r2SCAN meta-GGA run on TbPd2PtB (P4mm) finished: resistivity ρ at 300 K = 11.6 μΩ-cm
r2SCAN meta-GGA run on Na1 O6 Sr1 Ta2 (R3̄, rhombohedral) finished: resistivity ρ at 300 K = 18.4 μΩ-cm